clean Cu(100) surface, surface Cu atom (bonded to 8 Cu, and to 2 C of the adsorbate; 0.1 Å above the adsorbate-free surface's top heavy atom; one of 2 alike) beside reacted MgCp2 (split into C5H5Mg (on Cu) and C5H5 (on Cu)), at a coverage of 0.99/nm² by PBEsol ΔSCF on r²SCAN+rVV10 geometries (remark: its lab check passed, but had no case like this; other products may be lower) -> Cu 2p3/2 BE (vs. EF, one-point calibration to experiment) 932.65 eV, Cu 2p3/2 CLS relative to the substrate component -0.16 eV